{"formula": "trigonal C2Ga2Nb3V", "sg": "P3m1", "case": "(11-20) slab, 4.6 Å film", "xc": "r2SCAN", "avg. NN distance rNN [angstrom]": 2.200, "slab thickness between the outermost nuclei [angstrom]": 3.055, "minimum distance between any two atoms [angstrom]": 1.950}
{"formula": "orthorhombic Au5Ca6Cu", "sg": "Cmmm", "case": "neutral point defect Cu_i, 36-atom cell, from the pure elements", "xc": "WC", "remark": "doubtful: it includes the strain energy of another functional's geometry", "ΔEf [eV]": 1.0}
{"formula": "tetragonal FePtSb2Ti2", "sg": "I-42d", "xc": "PBEsol", "remark": "doubtful", "electron effective mass [m₀]": 0.65}
{"formula": "chalcopyrite In0.5Ga0.5Sb", "case": "point defect Al_In, 1 in 8", "xc": "r2SCAN", "unit-cell edge length a [angstrom]": 6.336, "cell length c [angstrom]": 12.56, "mean distance between the dopant and its 4 nearest neighbours [angstrom]": 2.708, "ΔV/V (per-atom volumes) [%]": -1.100}
{"formula": "rhombohedral BiLaO6PbSn", "sg": "R3", "xc": "r2SCAN", "cell volume per atom [A^3/atom]": 16}
{"formula": "Nb3Sb2Te5", "sg": "I-43m", "case": "P substituting for Te (4-fold site), 1 in 20", "xc": "r2SCAN", "substitution energy [eV]": 1.3}
{"formula": "A15 AuTa3", "case": "point defect Mg_Au, 1 in 8", "xc": "PET-OMat-S (machine-learned potential)", "substitution energy [eV]": 1.3}
{"formula": "Se2Ta5", "case": "sheet", "xc": "AM05", "density of states within about 0.4 eV of the Fermi energy [states/eV per atom]": 0.646}